Calculated properties

- BaAg₂O₂ (space group I4₁/amd): GGA-PBEsol median optical transition energy 4.793 eV
- RuOs₂P₁₂ (space group P1̄): r2SCAN+rVV10 median optical transition energy 4.503 eV
- orthorhombic perovskite CaZrO₃: rSCAN median optical transition energy 8.718 eV
- Cd2ZnS3 (space group Cm): HSE06 median optical transition energy 6.848 eV
- AgH₄WNS₄ (space group I4̄): mBJ median optical transition energy 5.236 eV
- BaAl₂O₄ (space group P2₁/m): DD-r2SCANH median optical transition energy 14.76 eV
- KAu₂AsSe₄ (space group I222): r²SCAN median optical transition energy 4.454 eV
- MgTeO₄ (space group F4̄3m): GGA-PBEsol median optical transition energy 8.234 eV
- Cd5BeS3Te3 (space group Cm): HSE06 median optical transition energy 5.680 eV
- ZnHg₃V₄O₁₄ (space group C2): HSE06 median optical transition energy 7.070 eV
- tetragonal YNbO₄: HLE16 median optical transition energy 7.719 eV
- SiSTe (space group P2₁/c): MN12-SX median optical transition energy 6.225 eV
- Yb₂O₂Se (space group P3̄m1): EV93 median optical transition energy 7.302 eV
- SnPb₅O₈ (space group P2/m): HSE06 median optical transition energy 6.822 eV
- Sb2OS2 (space group Cmc21): TASK median optical transition energy 4.733 eV
- Te₃SeO₈ (space group Pm): G0W0+BSE median optical transition energy 6.603 eV
- CuNO₃ (space group R3̄c), silver replacing copper, 1 in 8: r²SCAN median optical transition energy 1.616 eV
- IrAsTe (space group P213): MS2 median optical transition energy 3.617 eV
- Sn₄Hg₂Se₃Te₃ (space group Pm): GGA-PBEsol median optical transition energy 1.681 eV
- Al2TaNbO8 (space group P2): HSE06 median optical transition energy 10.26 eV
- Mg₂SnGe₃O₆ (space group Cm): HSE06 median optical transition energy 6.381 eV
- HfZrO4 (space group Pmn21): r2SCAN+rVV10 median optical transition energy 8.888 eV
- Mg₃SnSTe₃ (space group Cm): GGA-PBEsol median optical transition energy 3.238 eV
- YMoN3 (space group C2/c): HSE06 median optical transition energy 6.094 eV